When orthorhombic Pb₃Sn₂Te₆Zn in Amm2 (fixed Pb₃CdSn₂Te₆ cell) is calculated with GGA-PBEsol, the DOS near EF (about ±0.4 eV) is 0.172 states/eV per atom. When super-Cmcm InSb (under uniaxial strain of +2.4% in the [100] direction) is calculated with WC, the DOS near EF (about ±0.4 eV) is 0.396 states/eV per atom. We ran r²SCAN on TaVSi2Sb2 in P4mm and found that its DOS near EF (about ±0.4 eV) is 0.234 states/eV per atom. We ran HISS on trigonal Al₄In₂N₃Sb₃ in P3m1 and found that its DOS near EF (about ±0.4 eV) is 0.108 states/eV per atom. When tetragonal CoGa₄Ge₄Ni₃ in I-42m (under uniaxial strain of -2.4% in the [110] direction) is calculated with HSE, the DOS near EF (about ±0.4 eV) is 0.306 states/eV per atom, the E_strained − E_unstrained is 4.190 meV/atom and the stress along the uniaxial loading direction (positive for tension) is -4.039 GPa. We ran GGA-PBEsol on monoclinic Ag₈Au₂InSb in C2/m (remark: doubtful) and found that its DOS near EF (about ±0.4 eV) is 0.248 states/eV per atom and its ΔH_mix relative to AuAg₄In (Cmmm) and AuAg₄Sb (Cmmm) is -2.527 meV/atom. When orthorhombic Bi₂CdIn₂Mg₃ in Fmmm is calculated with GGA-PBEsol, the DOS near EF (about ±0.4 eV) is 0.387 states/eV per atom, the highest zone-center phonon frequency of the computed cell is 190.6 1/cm and the ΔH_mix relative to Mg₂InBi (P4/mmm) and Cd₂InBi (P4/mmm) is -5.524 meV/atom. When RhPtNi2Cu4 in Fmm2 is calculated with HSE, the DOS near EF (about ±0.4 eV) is 0.382 states/eV per atom, the spin polarization near EF is -32.04 %, the maximum local spin moment is 1.085 μB and the ΔH_mix relative to PtNiCu₂ (Pmm2) and RhNiCu₂ (Pmm2) is 7.592 meV/atom. When trigonal CTi₂ in P-3m1 is calculated with HISS, the DOS near EF (about ±0.4 eV) is 0.472 states/eV per atom. We ran PBEsol+SOC on orthorhombic AgCo₂NbNi₂ in Imm2 and found that its DOS near EF (about ±0.4 eV) is 1.022 states/eV per atom, its maximum local spin moment is 0.654 μB and its maximum absolute site-resolved orbital moment m_orb is 0.046 μB. We ran vdW-DF-C09 on tetragonal H₄LaY in P4/nmm (2/2 SL) and found that its DOS near EF (about ±0.4 eV) is 0.264 states/eV per atom. When orthorhombic Ag₂BaSn₂ in Fmmm is calculated with r²SCAN, the DOS near EF (about ±0.4 eV) is 0.373 states/eV per atom. We ran HSE on orthorhombic CSiW₂ in Imm2 and found that its DOS near EF (about ±0.4 eV) is 0.213 states/eV per atom, its highest zone-center phonon frequency of the computed cell is 623.1 1/cm and its ΔH_mix relative to WC (P-6m2) and WSi (P-6m2) is 448.2 meV/atom. When rhombohedral Al₉LaY₂ in R-3m is calculated with M06-SX, the DOS near EF (about ±0.4 eV) is 0.364 states/eV per atom. When orthorhombic CN₂NbTa₂ in Ama2 is calculated with GGA-PBEsol, the DOS near EF (about ±0.4 eV) is 0.246 states/eV per atom, the Voigt–Reuss–Hill shear modulus is 172.3 GPa, the E_VRH is 434.6 GPa, the ν (Hill average) is 0.262, the polycrystalline longitudinal sound velocity is 6.686 km s⁻¹ and the vt (polycrystal) is 3.799 km s⁻¹. We ran OFR2 on tetragonal Cu₂Hf₃Rh₄Zr₃ in I4/mmm and found that its DOS near EF (about ±0.4 eV) is 0.790 states/eV per atom and its ΔH_mix relative to Hf₃Rh₂Cu (P4/mmm) and Zr₃Rh₂Cu (P4/mmm) is 1.088 meV/atom. We ran BEEF-vdW on orthorhombic Au₄Pt₂Rh₃ in Fmm2 (remark: doubtful) and found that its DOS near EF (about ±0.4 eV) is 1.232 states/eV per atom. We ran HSE on monoclinic GeLa in P2₁/m and found that its DOS near EF (about ±0.4 eV) is 0.604 states/eV per atom and its highest zone-center phonon frequency of the computed cell is 178.7 1/cm. We ran vdW-DF2 on orthorhombic BaNiPt in Imma and found that its DOS near EF (about ±0.4 eV) is 0.710 states/eV per atom. We ran LDA on tetragonal Ge₃Nb₂Si₅W₂ in P4mm and found that its DOS near EF (about ±0.4 eV) is 0.264 states/eV per atom. When orthorhombic HfNTi in Cmmm is calculated with r²SCAN+SOC, the DOS near EF (about ±0.4 eV) is 0.439 states/eV per atom and the ΔH_mix relative to Ti₂N (P42/mnm) and Hf₂N (P42/mnm) is 10.57 meV/atom. When L10 IrMn in P4/mmm (strained +3.6% in shear between [110] and [001]) is calculated with HSE, the DOS near EF (about ±0.4 eV) is 0.780 states/eV per atom, the maximum local spin moment is 4.181 μB, the E_strained − E_unstrained is 6.721 meV/atom and the shear stress component is 4.132 GPa. When tetragonal Pd₄Ru₂Sc₃Zr₃ in I4/mmm is calculated with TM, the DOS near EF (about ±0.4 eV) is 0.682 states/eV per atom. When Mg3Al in Fmmm is calculated with GGA-PBEsol, the DOS near EF (about ±0.4 eV) is 0.422 states/eV per atom and the highest zone-center phonon frequency of the computed cell is 281.5 1/cm.